DFT results

crystal  symmetry  case  method  isotropic ¹³C hyperfine coupling constant [MHz]  ¹³C anisotropic hyperfine parameter b (A∥ = a + 2b) [MHz]  Voronoi spin population of the atom [electrons]
C  Fd-3m, #227  substitutional germanium neighboring substitutional sulfur (Ge_C–S_C), charge -1, spin 1/2, about Cs symmetry, nucleus: C with 4 C at 1.51 to 1.59 Å, 4.17 Å from the atom with the most spin, mean of 2 alike  DD-PBE0 on HSE06 geometries  23.3  -0.38  0.014